First-principles data

When SnGe2ZnO4 (Pmm2) is calculated with mBJ (remark: doubtful), the average electron effective mass is 0.68 mₑ.
When a sheet of Bi2SSeTe (R3m) (3 layers) is calculated with DFT (r2SCAN) (remark: doubtful), the VBM depth below vacuum is 6.0 eV.
We ran DFT-PBEsol on B2PN (Cm) (remark: doubtful) and found that its average electron effective mass is 0.40 mₑ.
When a 2D sheet of Cr2Si2TeS5 is calculated with DFT-PBE (remark: not the ground state; doubtful), the largest local magnetic moment (spin contribution) is 2.770 Bohr magnetons.
We ran DFT-PBEsol on InAlGa2PAs3 (No. 6) and found that its mass per unit volume is 4.778 g/cm^3, its ⟨dNN⟩ is 2.434 Å, its cell length a is 5.704 Å, its unit-cell edge length b is 4.037 Å, its c is 8.105 Å and its lattice angle β of the conventional cell is 90.04 degrees.
We ran hybrid DFT (HSE06) on WS3 (P4/ncc) and found that its theoretical Eg (direct) is 1.349 eV.
We ran DFT-PBEsol on the (110) surface of B2 AuMg (Pm-3m) (13.8 Å film) and found that its surface energy σ is 1.0 J m⁻².
When a sheet of Zr2Sn2S4TeSe3 is calculated with revPBE, the heat of formation is -0.8 eV/atom.
When the (0001) surface of hexagonal-diamond Ge (P63/mmc) (9.9 Å film, hydrogen-capped) is calculated with vdW-DF-cx, the theoretical VBM–CBM gap is 0.2 eV.
When a neutral Cu vacancy (next to 4 As and 6 Cu) in SrCu4As2 (R-3m) (28-atom cell, from the pure elements) is calculated with PBE+D3(BJ) (remark: doubtful: it includes the strain energy of another functional's geometry), the formation energy is 0.2 eV.
We ran rev-vdW-DF2 on a 2D sheet of HfZrSeS5 (No. 6) (1 layer) and found that its theoretical VBM–CBM gap is 0.8 eV.
When a P-on-C substitution (P_C) (site 6 of 6) in TiSiC2 (No. 156) (1 in 18) is calculated with DFT-PBE (remark: doubtful), the total spin moment per cell is 0.000 Bohr magnetons and the largest local magnetic moment (spin contribution) is 0.000 Bohr magnetons.